Simulation summary

## (010) Mo2Nb surface [#69], d_slab = 6.8 Å
DFT (PBE) results
work function: 4.28 eV

## ordered Ga0.25Al0.75As0.75Sb0.25 [#8]
DFT-LDA results
energy of formation: -0.34 eV/atom

## Nb5C2N3 [#187], neutral vacant nitrogen site (site 2 of 2), 40 atoms/cell
DFT (PBEsol) results
mean outward shift of the defect site's first shell of neighbours: 0.024 Å
largest shift of a host atom: 0.024 Å

## (10-10) NiAs-type chromium antimonide surface, d_slab = 13.9 Å
r2SCAN meta-GGA results
remark: doubtful: a reported test of magnetic order or of stability may not show what is said of it
spin polarisation near the Fermi level: 72.25 %